Hf on Si's site next to interstitial O in beta-Si3N4 (space group P63/m) (net spin 1 μB at charge -1 and 0 μB at charge -2, in a metastable form at charge -1) was studied in DD-r2SCAN (remark: one charge is never the lowest (negative U); from an extrapolated curve; such barriers missed their lab check, and real ones can be far lower), where its classical activation energy for hole capture at charge -2, from the CC diagram equals 0.83 eV.